DFT results

formula; space group; case; theory; remark; result
α-Al2O3; R-3c; Re on Al's site; r2SCAN with HSE06 band edges; -; lowest thermodynamically stable charge state -2 e
a free-standing (11-20) film of 14 cation layers cut from wurtzite (P63mc) ZnO; -; bare; r2SCAN on r2SCAN+rVV10 geometries; not checked against measurements; "surface energy (mean of both faces) 1.17 J/m²; energy referenced to the bulk hexagonal wurtzite (P63mc) crystal 151.2 meV per cation; magnitude of the vacuum potential step across the slab 0.02 eV"
the gas-phase dissociative electron attachment e⁻ + SiCl2(NMe2) → SiCl2⁻ + NMe2; -; -; r2SCAN-D4//ωB97X-D3(BJ); not checked against measurements; thermochemical threshold at 0 K 0.99 eV
NH2/H-terminated GaN(10-10) (one NH2 per surface Ga, one H per surface N); -; "reaction N-GaMe2* + NH2 → N-GaMe(CH2)* + NH3 (hydrogen abstraction by a radical; following N-H* + GaMe3 → N-GaMe2* + CH4; the grafted Ga is bonded to one N and one NH2 of the surface), 0.99 nm² cell"; r2SCAN+rVV10; -; "vacuum-aligned highest occupied eigenvalue of the slab in the final state without any gas-phase product -5.16 eV; lowest unoccupied energy level of the product slab with respect to vacuum, without any gaseous by-product -2.62 eV; net change over the step in the simulation cell's out-of-plane dipole (positive outwards, initial surface to final surface, any gas-phase product removed) 0.00 e Å"
Si dangling bond with mixed back-bonding (two C, one N) near nitrided-SiO2-covered 4H-SiC(11-20); -; 0.6 Å into the 4H-SiC from interface 1, total charge 0, reaction: Si-H + NH3 → Si-NH2 + H2; HISS; "one path at one site in one model; a lower spin state wasn't relaxed; not checked against measurements"; TS energy vs. isolated neutral passivated site + NH3(g) 4.98 eV
COOH* dissociation to CO2* + H* on Si-terminated IrSi(011) (cell axes ordered b < a < c); -; -; harmonic transition-state theory on RPBE//rev-vdW-DF2; -; "log10(k_f/s⁻¹) at 200 °C 6.3; log10(k_f/s⁻¹) at 300 °C 7.5; log10(k_f/s⁻¹) at 400 °C 8.3; log10 of the reverse reaction rate per site in s⁻¹ at unit coverages and 300 °C 5.0"
baddeleyite-type HfO2; -; substitutional Zr impurity at the Hf site (Zr_Hf), neutral, 1e20 defects/cm³; r2SCAN + T-matrix and Boltzmann transport; "this method missed its lab check; the host's anharmonic force constants fit less well than usual"; "mean inverse phonon lifetime at 1.5 THz from defect-induced force-constant changes alone 0.019 ns⁻¹; mean inverse phonon lifetime at 2 THz from defect-induced force-constant changes alone 0.055 ns⁻¹; mean inverse phonon lifetime at 3 THz from defect-induced force-constant changes alone 0.34 ns⁻¹; mean inverse phonon lifetime at 4 THz from defect-induced force-constant changes alone 0.76 ns⁻¹; mean inverse phonon lifetime at 6 THz from defect-induced force-constant changes alone 0.79 ns⁻¹; mean inverse phonon lifetime at 8 THz from defect-induced force-constant changes alone 4.5 ns⁻¹"
gaseous MoFCl2⁺; -; triplet, cation of: dichlorofluoromolybdenum; ωB97M-V//ωB97X-D3(BJ); the singlet is spin-contaminated, so the true gap is probably about twice this; E_el(S = 0) − E_el(S = 1) 0.24 eV
amorphous Ta2O5 with 4.7 OH per nm²; -; "MoCl5 adsorbed on a full inhibitor layer of butanethiol (bound by BuSH + OH* → C4H9S* + H2O; 3.1 per nm²), less one molecule per cell,, 1.27 nm² cell"; transition-state theory on r2SCAN+rVV10; "not checked against measurements; one patch of a glass that a learned potential made; the slab has a lower form; with estimated vibrations"; log10 of the prefactor of molecular desorption in s⁻¹ at 400 °C 16.9
pair of neutral N and Co atoms in vacuum; -; lowest electronic state found, spin-unrestricted; scalar-relativistic r2SCAN; -; "⟨S²⟩ at 0.125 Å 2.03; ⟨S²⟩ at 0.15 Å 2.05; ⟨S²⟩ at 0.2 Å 2.08; ⟨S²⟩ at 0.25 Å 2.07; ⟨S²⟩ at 0.3 Å 2.07; ⟨S²⟩ at 0.35 Å 2.06"
polar orthorhombic (Pca21) Hf0.5Zr0.5O2 with Ce on 6.25% of the cation sites; -; (001) film at +1% biaxial strain, one quasi-random Hf15Zr15Ce2O64 cell; r2SCAN; not checked against measurements; calculated energy band gap (counting any defect levels) 2.28 eV
Sc-doped wurtzite AlN with Sc on 45.8% of cation sites; -; stress-free, one quasi-random Al26Sc22N48 cell, uniform polarization reversal through the layered hexagonal structure; PBEsol; not checked against measurements; "polarization reversal barrier 7.4 meV per formula unit; total energy change on polarization reversal with the dopant configuration frozen -1.9 meV per formula unit"